Q: What does HSE06 give for CsY2TlS4 in P-6m2?
A: The ΔE_f is -1.84 eV per atom.

Q: What does PET-OMat-S (machine-learned potential) give for Pd7PbSb2 in Fmmm, No. 69?
A: The ΔE_f is -0.35 eV per atom.

Q: What does r2SCAN give for Pb4SrTe5 in R-3m?
A: The ΔE_f is -0.81 eV per atom.

Task: estimate the r2SCAN result for LaYNi4Ga2 in P-6m2, No. 187.
Answer: ΔE_f -0.53 eV per atom

Task: estimate the LDA result for Ba2SiS4 in Ama2 (remark: doubtful: it includes the strain energy of another functional's geometry).
Answer: ΔE_f -1.69 eV per atom

Q: What does PET-OMat-S (machine-learned potential) give for CuWS2Se2 in P-3m1, No. 164 (remark: doubtful: it includes the strain energy of another functional's geometry)?
A: The ΔE_f is -0.02 eV per atom.

Q: What does HSE06 give for UAgCu4 in F-43m, No. 216 (remark: not the ground state; doubtful)?
A: The ΔE_f is 0.01 eV per atom.

Q: What does RPA@r²SCAN give for La2PAs in P4/mmm?
A: The ΔE_f is -1.67 eV per atom.

Task: estimate the r2SCAN result for BiI in F-43m, No. 216 (remark: doubtful: it includes the strain energy of another functional's geometry).
Answer: ΔE_f 0.55 eV per atom
Measurements on BiI (C2/m) find a formation enthalpy of -13.33 kcal/mol (298 K).

Q: What does PBEsol give for Pd6AuIn2 in C2/m?
A: The ΔE_f is -0.37 eV per atom.

Task: estimate the PBEsol result for ZnSnAs2 in Ama2.
Answer: ΔE_f -0.13 eV per atom
Measurements on ZnSnAs2 (I-42d) find a formation enthalpy of -58.6 kJ/mol.

Task: estimate the r²SCAN+D4 result for C38H52N2S2 in P-1 (remark: doubtful: it includes the strain energy of another functional's geometry).
Answer: ΔE_f -0.13 eV per atom